compound & space group & functional & electron group velocity at the Fermi surface [10⁵ m/s] \\
\hline
Sc5Ge3 & #193 & r²SCAN & 1.98 \\
CaY4Ge3 & P-31m & r²SCAN & 1.53 \\
ThPt & #63 & r²SCAN & 6.23 \\
Y3Sc2Ge3 & #193 & r²SCAN & 2.47 \\
La4Pt2Au & #15 & r²SCAN & 2.23 \\
YSi3 & #139 & r²SCAN & 5.70 \\
ThRuSn & #62 & r²SCAN & 2.79 \\
Y5Ir2Bi & #140 & r²SCAN & 2.36 \\
ZrNiSi3 & #65 & r²SCAN & 5.68 \\
Y4GaGe2 & #122 & r²SCAN & 2.14 \\
Hf6OsBi2 & #189 & r²SCAN & 4.03 \\
ScZr3Cd4 & #139 & r²SCAN & 2.63 \\